DFT results

Crystal; Case; Method; Remark; H(298 K) − ΣH(free reactants, 298 K) [kJ/mol]
the reactant complex of the gas-phase reaction Si(CH3)3(OCH3) + Si(OH)(CH3)(OSiH3)2 → Si(CH3)(OSiH3)2(OSi(CH3)3) + CH3OH; "singlet; second reactant: a molecular model of a silanol beside a methyl; surface modeled: a low-k organosilicate"; r²SCAN-D4//ωB97X-D3(BJ); not checked against measurements; -39.4
the product complex of the gas-phase protolysis Ni(CH2CHCH2)2 + HCl → Ni(CH2CHCH2)Cl + CH3CHCH2; singlet; PW6B95-D3(BJ)//ωB97X-D3(BJ); not checked against measurements; -107.7
the reactant complex of the gas-phase reaction HF + Si(OCH3)(OSiH3)3 → Si(OH)(OSiH3)3 + CH3F; "singlet; second reactant: a molecular model of a methoxy group; surface modeled: silica"; PW6B95-D3(BJ)//ωB97X-D3(BJ); not checked against measurements; -32.8
product complex of the gas-phase silylation Pt(CH3)3Cp + SiH4 → Pt(SiH3)(CH3)3 + CpH; total electron spin 0; PW6B95-D3(BJ)//ωB97X-D3(BJ); not checked against measurements; -11.6
the reactant complex of the gas-phase oxidative addition PtCl2(CO) + CH3CH2I → Pt(C2H5)Cl2I(CO); singlet; r²SCAN-D4//ωB97X-D3(BJ); not checked against measurements; -119.2
reactant complex (RC) for the abstraction WOF4(g) + CH3(g) → WOF3(g) + CH3F(g); in the doublet electronic state; ωB97M-V//ωB97X-D3(BJ); "not checked against measurements; strong spin-orbit coupling is left out"; -26.3
product complex of the gas-phase protolysis IrF6 + (CH3)3CNH2 → Ir((CH3)3CNH)F5 + HF; spin quartet; PBE0-D3(BJ)//ωB97X-D3(BJ); "not checked against measurements; strong spin-orbit coupling is left out"; -150.5
the reactant complex of the gas-phase reaction CH3CH2OH + Si(NH2)(OSiH3)3 → NH3 + Si(OSiH3)3(OCH2CH3); "singlet; second reactant: a molecular model of an amino group on oxide; surface modeled: silicon oxynitride"; PBE0-D3(BJ)//ωB97X-D3(BJ); not checked against measurements; -31.1
product complex of the gas-phase reaction Mo(N(CH3)2)4 + SiH3OH → Mo(N(CH3)2)3(OSiH3) + HN(CH3)2; "singlet; second reactant: a molecular model of a lone silanol, in its smallest model; surface modeled: silica"; ωB97M-V//ωB97X-D3(BJ); not checked against measurements; -69.4
pre-reaction complex of the gas-phase reaction WCl5 + SiH(NH2)3 → WHCl4 + SiCl(NH2)3; "doublet; second reactant: a molecular model of a hydride on nitride; surface modeled: silicon nitride"; ωB97M-V//ωB97X-D3(BJ); "not checked against measurements; strong spin-orbit coupling is left out"; -119.0
the product complex of the gas-phase silylation Co(CH2CHCH2)(CO)3 + SiH4 → Co(SiH3)(CO)3 + CH3CHCH2; singlet; r²SCAN-D4//ωB97X-D3(BJ); not checked against measurements; -69.1
the reactant complex of the gas-phase ligand exchange RuCl2(CO)3 + Si2H6 → RuHCl(CO)3 + SiH3SiH2Cl; singlet; r²SCAN-D4//ωB97X-D3(BJ); not checked against measurements; -57.8
ligand-transfer intermediate in the gas-phase reaction InCl3 + BH3 → InHCl2 + BH2Cl; singlet, both breaking and forming bonds present; r²SCAN-D4//ωB97X-D3(BJ); not checked against measurements; -77.1
the reactant complex of the gas-phase abstraction Al(N(CH3)2)3 + OH → Al(CH3NCH2)(N(CH3)2)2 + H2O; doublet; PBE0-D3(BJ)//ωB97X-D3(BJ); not checked against measurements; -295.0
reactant complex of the gas-phase oxidative addition Rh(C2H4)Cp + H2O → RhH(C2H4)Cp(OH); total electron spin 0; PW6B95-D3(BJ)//ωB97X-D3(BJ); not checked against measurements; -54.2
reactant-side complex (gas-phase ligand exchange, Al(CH3)2Cl + AlI3 → Al(CH3)2I + AlClI2); total electron spin 0; ωB97M-V//ωB97X-D3(BJ); not checked against measurements; -85.7